DFT results

* ordered In0.25Sc0.25Al0.5N (P-42m): DFT (PBEsol) bulk modulus B0 168 GPa
* GeSi2O6 (C2), -1.2% uniaxial strain along [001]: DFT (PBE) (remark: doubtful) reciprocal of the direction-averaged inverse hole effective mass 3.107 m0